{"compound": "In₂Ga₄P₃As₃", "space_group": "Cm, no. 8", "method": "PBEsol", "cell volume per atom [Å³ per atom]": 23.0}
{"compound": "CrSi₂", "space_group": "I4/mmm, no. 139", "system": "Ta_Cr, 1 in 9", "method": "PBEsol", "substitution energy E_sub [eV]": 0.75}
{"compound": "CuPt-ordered GaP₀.₅As₀.₅(112̄0)", "system": "8.0 Å film", "method": "SCAN", "E_vac − E_CBM [eV]": 4.00}
{"compound": "ordered Mg₀.₅Zn₀.₅O", "space_group": "R3̄m, no. 166", "system": "V_Mg⁰, under -1.5% of biaxial strain in the (0001) plane ({111} on the underlying cubic axes), 28-atom cell, from the pure elements", "method": "PET-OMat-S (machine-learned potential)", "E_form [eV]": 6.77}
{"compound": "B₄N₂PAs", "space_group": "P3m1, no. 156", "method": "PBE", "C33 [GPa]": 592.7, "C44 [GPa]": 139.9, "Poisson's ratio (Hill)": 0.220, "estimated Vickers hardness (empirical correlation) [GPa]": 20.34, "longitudinal sound velocity v_l (polycrystalline) [km s⁻¹]": 9.774, "shear sound speed (polycrystalline) [km s⁻¹]": 5.857}
{"compound": "TbTe", "space_group": "Fm3̄m, no. 225", "method": "PBEsol", "net spin moment [μ_B/atom]": 2.75}
{"compound": "Y₂Sc₂InN₅", "space_group": "I4/mmm, no. 139", "system": "C_N (next to 1 In, 4 Sc and 1 Y), 10% C", "method": "PBEsol", "cell length a [Å]": 3.342, "cell parameter along the c axis [Å]": 23.17, "average nearest-neighbor distance at the 6-coordinate dopant site [Å]": 2.342, "change in average atomic volume [%]": 0.943}
{"compound": "HfZrGe₂O₈", "space_group": "I4̄, no. 82", "system": "V_Ge⁰ (site 1 of 2), 24-atom cell, from the pure elements", "method": "LDA", "remark": "doubtful: it includes the strain energy of another functional's geometry", "E_form [eV]": 11.81}
{"compound": "ordered SnSe₁.₂₅S₀.₇₅", "space_group": "Cm, no. 8", "system": "isolated sheet, 2 layers", "method": "PBE+D3", "remark": "doubtful", "E_vac − E_CBM [eV]": 5.43}
{"compound": "ordered ZrSi₀.₅Ge₀.₅", "space_group": "P2₁/m, no. 11", "method": "SevenNet-l3i5 (machine-learned potential)", "formation energy [eV atom⁻¹]": -0.88}
{"compound": "InSb", "system": "(100)-oriented slab, about 12 Å thick, with As for the outermost Sb", "method": "PBEsol", "average nearest-neighbor distance [Å]": 2.890, "geometric thickness (center to center of the outermost atoms) [Å]": 8.243, "first-neighbor distance from a substitutional site to the film's host atoms [Å]": 2.831}
{"compound": "cubic Na₃SbSe₄", "method": "PBE0@PBE", "calculated band gap [eV]": 2.52}
{"compound": "ordered Ga₀.₅Al₀.₅P", "space_group": "P3m1, no. 156", "system": "P_Al⁰, 36-atom cell, from the pure elements", "method": "PBEsol", "remark": "doubtful: it includes the strain energy of another functional's geometry", "E_form [eV]": 2.81}
{"compound": "NaAlSSe(112̄0)", "space_group": "R3m, no. 160", "system": "16.2 Å film", "method": "r2SCAN", "ionization potential (IP) [eV]": 5.11}
{"compound": "ordered Sn₁.₅Ge₀.₅C", "space_group": "P3m1, no. 156", "method": "PBEsol", "near-Fermi-level density of states (DOS, window half-width ≈ 0.2 eV) [states/eV per atom]": 0.233}
{"compound": "SiC", "space_group": "C2", "system": "neutral Si-on-C antisite (site 1 of 3), 30-atom cell, C-rich", "method": "PET-MAD-S 1.6 (machine-learned potential)", "E_form [eV]": 3.73}